{"formula": "perovskite SrTiO3 with 4 Ca for Sr in 8 formula units", "case": "one quasi-random cell, (001) film clamped to the lattice of SrMoO3, space group Pm, pseudocubic axes a ≤ b, single domain at 0 K and fixed strain", "xc": "r2SCAN+rVV10 with PBEsol's Born charges and ε∞", "remark": "this method missed its lab check; the perovskite cell's tilts and polarity may come from its cation order; for one orientation of the dopants; the cell is polar, so this may be a frozen ferroelectric's response; omits the quantum motion that keeps real SrTiO3 non-polar", "lowest principal static permittivity": 27.1, "middle principal static permittivity": 55.9, "highest principal static permittivity": 74.7}
{"formula": "8-formula-unit BaTiO₃ perovskite supercell with 5 Sn substituted for Ti", "case": "one quasi-random cell, stress-free, space group Amm2, pseudocubic axes a ≤ b ≤ c, single domain at 0 K and fixed strain", "xc": "PBEsol", "remark": "the same calculation in r2SCAN+rVV10 missed its lab check", "lowest principal static permittivity": 26.1, "middle principal static permittivity": 28.0, "highest principal static permittivity": 30.2}
{"formula": "perovskite-type SrTiO₃/LaAlO₃ superlattice with (110) interfaces", "case": "2 and 2 cation planes in turn, stress-free, space group P2/m, pseudocubic axes a ≤ b, single domain at 0 K and fixed strain", "xc": "LDA", "remark": "the same calculation in r2SCAN+rVV10 missed its lab check; omits the quantum motion that keeps real SrTiO3 non-polar", "lowest principal static permittivity": 37.6, "middle principal static permittivity": 43.6, "highest principal static permittivity": 53.9}
{"formula": "8-formula-unit CaTiO₃ perovskite supercell with 3 Hf substituted for Ti", "case": "one quasi-random cell, stress-free, space group P1, pseudocubic axes a ≤ b ≤ c, single domain at 0 K and fixed strain", "xc": "PBEsol", "remark": "the same calculation in r2SCAN+rVV10 missed its lab check; the cell is polar, so this may be a frozen ferroelectric's response; r2SCAN+rVV10 overestimates undoped CaTiO3's permittivity", "lowest principal static permittivity": 44.1, "middle principal static permittivity": 69.6, "highest principal static permittivity": 79.3}
{"formula": "(Dy, Ta) co-doped rutile TiO₂ with 1 Dy and 1 Ta on Ti sites in 8 formula units", "case": "lowest arrangement found, stress-free, space group Cm, the ideal rutile cell's axes a ≤ b, single domain at 0 K and fixed strain", "xc": "r2SCAN+rVV10 with PBEsol's Born charges and ε∞", "remark": "this method missed its lab check; a very soft mode makes the permittivity uncertain along one axis; the cell is polar, so this may be a frozen ferroelectric's response; undoped rutile TiO2 comes out much too soft", "lowest principal static permittivity": 97.5, "middle principal static permittivity": 111, "highest principal static permittivity": 350}
{"formula": "Be-alloyed rock-salt MgO containing 1 Be in place of Mg per 16 formula units", "case": "(111) film clamped to the lattice of TiN, space group Cm, pseudocubic axes a ≤ b ≤ c, single domain at 0 K and fixed strain", "xc": "LDA", "remark": "the same calculation in r2SCAN+rVV10 missed its lab check; r2SCAN+rVV10 misses the rise in permittivity seen in real (Be,Mg)O films", "lowest principal static permittivity": 9.80, "middle principal static permittivity": 9.87, "highest principal static permittivity": 10.5}
{"formula": "(Ga, Ta) co-doped rutile TiO₂ with 3 Ga and 3 Ta on Ti sites in 8 formula units", "case": "one quasi-random cell, stress-free, space group Imm2, the ideal rutile cell's axes a ≤ b, single domain at 0 K and fixed strain", "xc": "LDA", "remark": "the same calculation in r2SCAN+rVV10 missed its lab check; undoped rutile TiO2 comes out much too soft", "lowest principal static permittivity": 31.1, "middle principal static permittivity": 41.5, "highest principal static permittivity": 60.8}
{"formula": "(Al + F)-doped rutile TiO₂ (8-f.u. cell, 2 Ti replaced with Al, 2 O replaced with F)", "case": "lowest arrangement found, stress-free, space group Cm, the ideal rutile cell's axes a ≤ b, single domain at 0 K and fixed strain", "xc": "LDA", "remark": "the same calculation in r2SCAN+rVV10 missed its lab check; undoped rutile TiO2 comes out much too soft", "lowest principal static permittivity": 35.1, "middle principal static permittivity": 52.5, "highest principal static permittivity": 67.4}
{"formula": "anatase TiO2 with 2 Sc for Ti and 1 O vacancy in 12 formula units", "case": "lowest arrangement found, stress-free, space group P1, the ideal anatase cell's axes a ≤ b, single domain at 0 K and fixed strain", "xc": "r2SCAN+rVV10 with PBEsol's Born charges and ε∞", "remark": "this method missed its lab check; the cell is polar, so this may be a frozen ferroelectric's response", "lowest principal static permittivity": 21.0, "middle principal static permittivity": 38.6, "highest principal static permittivity": 44.6}
{"formula": "anatase TiO2 with 1 Y for Ti and 1 Ta for Ti in 8 formula units", "case": "lowest arrangement found, stress-free, space group P1, the ideal anatase cell's axes a ≤ b, single domain at 0 K and fixed strain", "xc": "PBEsol", "remark": "the same calculation in r2SCAN+rVV10 missed its lab check; the cell is polar, so this may be a frozen ferroelectric's response", "lowest principal static permittivity": 22.5, "middle principal static permittivity": 58.1, "highest principal static permittivity": 60.3}
{"formula": "(In, Ta) co-doped rutile TiO₂ with 2 In and 2 Ta on Ti sites in 8 formula units", "case": "lowest arrangement found, stress-free, space group Ima2, the ideal rutile cell's axes a ≤ b, single domain at 0 K and fixed strain", "xc": "PBEsol", "remark": "the same calculation in r2SCAN+rVV10 missed its lab check; undoped rutile TiO2 comes out much too soft", "lowest principal static permittivity": 24.6, "middle principal static permittivity": 96.7, "highest principal static permittivity": 172}
{"formula": "anatase TiO2 with 3 Sc for Ti and 1 interstitial Sc in 12 formula units", "case": "lowest arrangement found, stress-free, space group P1, the ideal anatase cell's axes a ≤ b, single domain at 0 K and fixed strain", "xc": "PBEsol", "remark": "the same calculation in r2SCAN+rVV10 missed its lab check; functionals disagree over twofold along one direction; the cell is polar, so this may be a frozen ferroelectric's response", "lowest principal static permittivity": 19.8, "middle principal static permittivity": 35.1, "highest principal static permittivity": 60.7}
{"formula": "(Ga, Mo) co-doped rutile TiO₂ with 2 Ga and 1 Mo on Ti sites in 8 formula units", "case": "lowest arrangement found, stress-free, space group Imm2, the ideal rutile cell's axes a ≤ b, single domain at 0 K and fixed strain", "xc": "PBEsol", "remark": "the same calculation in r2SCAN+rVV10 missed its lab check; the cell is polar, so this may be a frozen ferroelectric's response; undoped rutile TiO2 comes out much too soft", "lowest principal static permittivity": 27.8, "middle principal static permittivity": 66.0, "highest principal static permittivity": 197}
{"formula": "(Mg, Ta) co-doped rutile TiO₂ with 1 Mg and 2 Ta on Ti sites in 8 formula units", "case": "lowest arrangement found, stress-free, space group Imm2, the ideal rutile cell's axes a ≤ b, single domain at 0 K and fixed strain", "xc": "r2SCAN+rVV10 with PBEsol's Born charges and ε∞", "remark": "this method missed its lab check; functionals disagree on how polar it is; the cell is polar, so this may be a frozen ferroelectric's response; undoped rutile TiO2 comes out much too soft", "lowest principal static permittivity": 121, "middle principal static permittivity": 136, "highest principal static permittivity": 148}
{"formula": "8-formula-unit perovskite SrTiO₃ cell containing 1 Ga and 1 Ta in place of Ti atoms", "case": "lowest arrangement found, stress-free, space group R3, pseudocubic axes a ≤ b ≤ c, single domain at 0 K and fixed strain", "xc": "PBEsol", "remark": "the same calculation in r2SCAN+rVV10 missed its lab check; functionals disagree over twofold along one direction; functionals disagree on whether it's polar; the cell is polar, so this may be a frozen ferroelectric's response; omits the quantum motion that keeps real SrTiO3 non-polar", "lowest principal static permittivity": 140, "middle principal static permittivity": 163, "highest principal static permittivity": 163}
{"formula": "perovskite CaTiO₃ with 2 Ta substituting for Ti and 1 Ca vacancy per 8 formula units", "case": "lowest arrangement found, stress-free, space group P1, pseudocubic axes a ≤ b ≤ c, single domain at 0 K and fixed strain", "xc": "r2SCAN+rVV10 with PBEsol's Born charges and ε∞", "remark": "this method missed its lab check; the cell is polar, so this may be a frozen ferroelectric's response; r2SCAN+rVV10 overestimates undoped CaTiO3's permittivity", "lowest principal static permittivity": 52.7, "middle principal static permittivity": 106, "highest principal static permittivity": 119}
{"formula": "(Mg, Sb) co-doped rutile TiO₂ with 1 Mg and 2 Sb on Ti sites in 8 formula units", "case": "lowest arrangement found, stress-free, space group Imm2, the ideal rutile cell's axes a ≤ b, single domain at 0 K and fixed strain", "xc": "PBEsol", "remark": "the same calculation in r2SCAN+rVV10 missed its lab check; a very soft mode makes the permittivity uncertain along one axis; functionals disagree over twofold along one direction; the cell is polar, so this may be a frozen ferroelectric's response; its symmetry isn't settled; undoped rutile TiO2 comes out much too soft", "lowest principal static permittivity": 34.3, "middle principal static permittivity": 82.0, "lower bound on the highest principal static permittivity": 760}
{"formula": "anatase cell of 8 TiO₂ units with 3 of its titanium atoms replaced by tin", "case": "one quasi-random cell, stress-free, space group P2, the ideal anatase cell's axes a ≤ b, single domain at 0 K and fixed strain", "xc": "LDA", "remark": "the same calculation in r2SCAN+rVV10 missed its lab check", "lowest principal static permittivity": 16.8, "middle principal static permittivity": 32.8, "highest principal static permittivity": 39.1}
{"formula": "rutile-structured TiO₂ with Ti-site C substitution (1 in 8 f.u.)", "case": "stress-free, space group Cm, the ideal rutile cell's axes a ≤ b, single domain at 0 K and fixed strain", "xc": "LDA", "remark": "the same calculation in r2SCAN+rVV10 missed its lab check; the cell is polar, so this may be a frozen ferroelectric's response; undoped rutile TiO2 comes out much too soft", "lowest principal static permittivity": 51.9, "middle principal static permittivity": 72.0, "highest principal static permittivity": 87.6}
{"formula": "rutile TiO2 with 2 Y for Ti and 1 O vacancy in 8 formula units", "case": "lowest arrangement found, (110) film at 0% biaxial strain, space group Imm2, the ideal rutile cell's axes a ≤ b, single domain at 0 K and fixed strain", "xc": "r2SCAN+rVV10 with PBEsol's Born charges and ε∞", "remark": "this method missed its lab check; for one orientation of the dopants; undoped rutile TiO2 comes out much too soft", "lowest principal static permittivity": 13.6, "middle principal static permittivity": 44.5, "highest principal static permittivity": 45.1}
{"formula": "Ruddlesden-Popper-type Sr₄Hf₃O₁₀", "case": "stress-free, space group P21/c, the ideal Ruddlesden-Popper cell's axes a ≤ b, single domain at 0 K and fixed strain", "xc": "LDA", "remark": "the Ruddlesden-Popper cell can't hold tilts that may lower it", "lowest principal static permittivity": 19.2, "middle principal static permittivity": 24.2, "highest principal static permittivity": 29.9}
{"formula": "anatase TiO2 with 2 Sc for Ti and 2 Sb for Ti in 8 formula units", "case": "lowest arrangement found, stress-free, space group P2221, the ideal anatase cell's axes a ≤ b, single domain at 0 K and fixed strain", "xc": "PBEsol", "remark": "the same calculation in r2SCAN+rVV10 missed its lab check", "lowest principal static permittivity": 18.2, "middle principal static permittivity": 20.1, "highest principal static permittivity": 21.5}
{"formula": "8-formula-unit perovskite SrTiO₃ cell containing 1 Mg and 2 Ta in place of Ti atoms", "case": "lowest arrangement found, stress-free, space group P1, pseudocubic axes a ≤ b ≤ c, single domain at 0 K and fixed strain", "xc": "r2SCAN+rVV10 with PBEsol's Born charges and ε∞", "remark": "this method missed its lab check; a very soft mode makes the permittivity uncertain along one axis; the cell is polar, so this may be a frozen ferroelectric's response; its symmetry isn't settled; omits the quantum motion that keeps real SrTiO3 non-polar", "lowest principal static permittivity": 56.1, "middle principal static permittivity": 338, "highest principal static permittivity": 397}
{"formula": "a (111) superlattice of perovskite SrTiO3 and BaTiO3", "case": "1 and 3 cation planes in turn, stress-free, space group R3m, pseudocubic axes a ≤ b ≤ c, single domain at 0 K and fixed strain", "xc": "r2SCAN+rVV10 with PBEsol's Born charges and ε∞", "remark": "this method missed its lab check; functionals disagree over twofold along one direction; the cell is polar, so this may be a frozen ferroelectric's response; omits the quantum motion that keeps real SrTiO3 non-polar", "lowest principal static permittivity": 40.1, "middle principal static permittivity": 86.7, "highest principal static permittivity": 87.1}
{"formula": "Ruddlesden-Popper Sr2TiO4", "case": "(001) film at +3% biaxial strain, space group Fmm2, the ideal Ruddlesden-Popper cell's axes a ≤ b, single domain at 0 K and fixed strain", "xc": "r2SCAN+rVV10 with PBEsol's Born charges and ε∞", "remark": "this method missed its lab check; functionals give different space groups; the cell is polar, so this may be a frozen ferroelectric's response", "lowest principal static permittivity": 16.2, "middle principal static permittivity": 72.5, "highest principal static permittivity": 156}
{"formula": "(Al + F)-doped rutile TiO₂ (8-f.u. cell, 1 Ti replaced with Al, 1 O replaced with F)", "case": "lowest arrangement found, (101) film clamped to the lattice of SnO2, space group P1, the ideal rutile cell's axes, single domain at 0 K and fixed strain", "xc": "r2SCAN+rVV10 with PBEsol's Born charges and ε∞", "remark": "this method missed its lab check; for one orientation of the dopants; the cell is polar, so this may be a frozen ferroelectric's response; undoped rutile TiO2 comes out much too soft", "lowest principal static permittivity": 43.9, "middle principal static permittivity": 68.8, "highest principal static permittivity": 120}
{"formula": "perovskite SrTiO3 with 3 Sn for Ti in 8 formula units", "case": "one quasi-random cell, stress-free, space group P1, pseudocubic axes a ≤ b ≤ c, single domain at 0 K and fixed strain", "xc": "LDA", "remark": "the same calculation in r2SCAN+rVV10 missed its lab check; a very soft mode makes the permittivity uncertain along one axis; functionals disagree over twofold along one direction; functionals disagree on how polar it is; the cell is polar, so this may be a frozen ferroelectric's response; omits the quantum motion that keeps real SrTiO3 non-polar", "lowest principal static permittivity": 83.4, "middle principal static permittivity": 209, "highest principal static permittivity": 248}
{"formula": "defective BaTiO₃ (perovskite, 8 f.u. cell, 1 Ti vacancy + 2 O vacancies)", "case": "lowest arrangement found, stress-free, space group Cm, pseudocubic axes a ≤ b ≤ c, single domain at 0 K and fixed strain", "xc": "LDA", "remark": "the same calculation in r2SCAN+rVV10 missed its lab check; the cell is polar, so this may be a frozen ferroelectric's response", "lowest principal static permittivity": 66.6, "middle principal static permittivity": 90.2, "highest principal static permittivity": 123}
{"formula": "Ruddlesden-Popper-type Sr₃Hf₂O₇", "case": "(001) film at -2% biaxial strain, space group C2/c, the ideal Ruddlesden-Popper cell's axes a ≤ b, single domain at 0 K and fixed strain", "xc": "PBEsol", "remark": "not checked against measurements", "lowest principal static permittivity": 17.3, "middle principal static permittivity": 25.8, "highest principal static permittivity": 36.6}
{"formula": "anatase TiO2 with 1 Zn for Ti and 2 interstitial H in 8 formula units", "case": "lowest arrangement found, stress-free, space group P1, the ideal anatase cell's axes a ≤ b, single domain at 0 K and fixed strain", "xc": "LDA", "remark": "the same calculation in r2SCAN+rVV10 missed its lab check", "lowest principal static permittivity": 21.6, "middle principal static permittivity": 47.0, "highest principal static permittivity": 48.2}
{"formula": "Ca-alloyed rock-salt MgO containing 8 Ca in place of Mg per 16 formula units", "case": "one quasi-random cell, stress-free, space group P1, pseudocubic axes a ≤ b ≤ c, single domain at 0 K and fixed strain", "xc": "PBEsol", "remark": "the same calculation in r2SCAN+rVV10 missed its lab check; r2SCAN+rVV10 misses the rise in permittivity seen in real (Be,Mg)O films", "lowest principal static permittivity": 20.8, "middle principal static permittivity": 22.5, "highest principal static permittivity": 29.9}
{"formula": "coherent rutile TiO₂/ZrO₂ multilayer with periodic (001) stacking", "case": "3 and 1 cation planes in turn, stress-free, space group Imma, the ideal rutile cell's axes a ≤ b, single domain at 0 K and fixed strain", "xc": "r2SCAN+rVV10 with PBEsol's Born charges and ε∞", "remark": "this method missed its lab check; undoped rutile TiO2 comes out much too soft", "lowest principal static permittivity": 36.7, "middle principal static permittivity": 95.7, "highest principal static permittivity": 265}